DFT results

Calculations on a (0 1 1) slab of orthorhombic Ir3Si4 (space group Pnma) with r2SCAN meta-GGA yield a work function of 4.81 eV.
With r²SCAN+D4, we obtain for the (0001) surface of GaTiTeSe2Cl (space group P-3m1) a surface energy per unit area of 0.09 J m⁻².
With r²SCAN+rVV10, we obtain for BaLu2Te4 (space group Pnma) a volumetric mass density of 6.98 g/cc, an energy above the lowest-energy combination of other phases of -43 meV/atom and a cohesive energy E_c of 4.81 eV per atom.
With HSE06 hybrid DFT, we obtain for BaSi4O9 (space group Ama2) a theoretical direct gap E_g^dir of 6.79 eV.
With r2SCAN meta-GGA, we obtain for KSc2NbS4 (space group P2/c) a formation energy from the elements of -1.71 eV per atom.
With r2SCAN meta-GGA, we obtain for a (1 0 0) slab of cubic Ni20InSn2B6 (space group Fm-3m) (ISPIN = 1) a surface energy per unit area of 2.23 J m⁻².
Calculations on tetragonal CaInN (space group P4/nmm) (wavelength: 633, thickness: 10) with r²SCAN, from the optical spectrum yield a conduction-electron plasma energy of 4.73 eV.
Calculations on a (0 1 1) slab of MnP-type iridium monosilicide with r2SCAN meta-GGA yield a r2SCAN-calculated energy of nondissociative adsorption of H2O of -0.73 eV.
With DFT (PBEsol), we obtain for a (10-10) slab of trigonal PdPt3Bi4 (space group P-3m1) a work function of 4.20 eV.
With r2SCAN meta-GGA, we obtain for trigonal Cu2AlO2 (space group P-3m1) a V/N of 10.3 Å3/atom.
Calculations on the neutral point defect v_O in rhombohedral K12BiNb3O16 (space group R3m) (O-rich growth conditions) with r2SCAN meta-GGA yield a ΔE_f of 2.02 eV.
Calculations on cubic Ca4Sb3 (space group I-43d) with r2SCAN meta-GGA yield a volumetric mass density of 4.11 g/cc, an energy above the lowest-energy combination of other phases of 28 meV/atom, a cohesive energy E_c of 3.46 eV per atom and a Fermi-level density of states of 0.75 per eV per atom.
Calculations on a (1 1 1) slab of pyrochlore neodymium zirconate with r2SCAN meta-GGA yield a surface energy per unit area of 1.12 J m⁻².
Calculations on tetragonal CaGd5Y2N8 (space group I4/mmm) with r2SCAN meta-GGA yield a formation energy from the elements of -1.68 eV per atom.
With r²SCAN+rVV10, we obtain for monoclinic Zn2Be4SeS5 (space group Cm) a formation energy from the elements of -1.09 eV per atom.
With r²SCAN+rVV10, we obtain for orthorhombic BaTa2S4 (space group Pbcm) a formation energy from the elements of -1.64 eV per atom.